Calculated properties

HSE06 predicts that a hexagonal CsCoF<sub>3</sub>(11-20) slab in P6<sub>3</sub>/mmc (d<sub>slab</sub> = 12.5 Å) (remark: doubtful: the run may have ended in a false, metastable or unconverged electronic or spin state) has an electron affinity (EA) of 1.67 eV. HSE06 gives the (001) surface of KGeTe3 in P-1 (19.6 Å film) an electron affinity (EA) of 3.46 eV. r2SCAN predicts that the (100) surface of Pb4CdS5 in Immm (4.1 Å film) (remark: doubtful: the cells may differ in a second way, such as a distortion that only some of them made, so their differences needn't come from the stated change) has an electron affinity (EA) of 3.02 eV. PBEsol gives a (110) film of Ba2AuSb (about 12 Å thick (on the ordered crystal's own axes), with Bi for the outermost Sb) an electron affinity (EA) of 2.70 eV. r2SCAN+rVV10 gives a monoclinic Sr<sub>6</sub>S<sub>5</sub>Se(010) slab in C2/m (d<sub>slab</sub> = 12.7 Å) an electron affinity (EA) of 1.71 eV. HISS predicts that a monoclinic BaCF(010) slab in C2/m (d<sub>slab</sub> = 6.5 Å) has an electron affinity (EA) of 0.72 eV. HSE06+D3 gives an atomically thin sheet of rhombohedral zirconium disulphide (ZrS<sub>2</sub>) in R-3m (2 ML) an electron affinity (EA) of 5.17 eV. HSEsol gives a neutral Cr-on-Pd antisite in a sheet of CrPd2O6 (27-atom cell) (remark: doubtful) an electron affinity (EA) of 7.55 eV. r2SCAN gives the (11-20) surface of B5P2AsSb2 in R3m (6.9 Å film) an electron affinity (EA) of 4.70 eV. vdW-DF3-opt1 gives an atomically thin sheet of InGa<sub>3</sub>Se<sub>3</sub>S an electron affinity (EA) of 4.44 eV. r2SCAN+D3(BJ) gives a sheet of MoSeTe an electron affinity (EA) of 3.89 eV. r2SCAN gives an orthorhombic Hg<sub>3</sub>Zn<sub>2</sub>Te<sub>5</sub>(100) slab in Imm2 (d<sub>slab</sub> = 6.7 Å) an electron affinity (EA) of 3.85 eV. HSE06 gives a monoclinic ScIrO<sub>4</sub>(001) slab in P2<sub>1</sub>/c (d<sub>slab</sub> = 10.6 Å) (remark: doubtful) an electron affinity (EA) of 5.94 eV. r2SCAN+D3(BJ) gives a sheet of ZrSe2I2 in C2/m (3 layers) an electron affinity (EA) of 4.50 eV. r2SCAN predicts that the (100) surface of Pb4SSe3 in P21/m (8.6 Å film) has an electron affinity (EA) of 3.30 eV. HSE06 predicts that a trigonal YAgSe<sub>2</sub>(11-20) slab in P-3m1 (d<sub>slab</sub> = 12.1 Å) has an electron affinity (EA) of 3.50 eV. GAM gives the (11-20) surface of Zn5SSe3Te in R3m (6.0 Å film) an electron affinity (EA) of 3.60 eV. HSE12 predicts that a rhombohedral CoSnF<sub>6</sub>(10-10) slab in R-3 (d<sub>slab</sub> = 4.5 Å) has an electron affinity (EA) of 5.86 eV. sX-LDA predicts that a sheet of Bi2Sb2STe5 in P2/m (2 layers) has an electron affinity (EA) of 4.79 eV. PBEsol gives a (110) surface slab of Ca<sub>3</sub>SnSe<sub>4</sub> (slab thickness ca. 12 Å, Miller indices {100} in the underlying cubic lattice, Zn substitution at the outermost Ca positions) an electron affinity (EA) of 5.14 eV. r2SCAN predicts that an atomically thin sheet of Bi<sub>5</sub>SbSe<sub>3</sub>Te<sub>6</sub> (remark: doubtful) has an electron affinity (EA) of 4.67 eV. HSE06 predicts that a rhombohedral Al<sub>2</sub>PAs(11-20) slab in R-3m (d<sub>slab</sub> = 7.2 Å) has an electron affinity (EA) of 4.71 eV. In experiments on AlSb (zincblende, F-43m), the electron affinity is 3.65 eV. r2SCAN gives the (100) surface plane of tetragonal aluminium antimonide (AlSb) in P4<sub>2</sub>/mnm (d<sub>slab</sub> = 11.2 Å) an electron affinity (EA) of 4.66 eV. LDA gives neutral antisite sulfur on the platinum sublattice in a sheet of Hf<sub>2</sub>Pt<sub>2</sub>S<sub>3</sub>Se<sub>5</sub> (36-atom supercell) (remark: doubtful) an electron affinity (EA) of 5.16 eV.